Simulation summary

According to r²SCAN+rVV10, LiPd2S3 (R-3m) has a magnitude of CQ(S) of 5.89 MHz and a frequency of the uppermost S NQR line of 3.06 MHz.

According to DFT-r2SCAN, intermetallic LaMg2Al10 (Fmmm) has a magnitude of CQ(Mg) of 1.44 MHz and a frequency of the uppermost Mg NQR line of 0.408 MHz.